First-principles data

Formula & Symmetry & Functional & Bulk modulus [GPa] \\
\hline
GdYO2 & R-3m & r2SCAN & 111 \\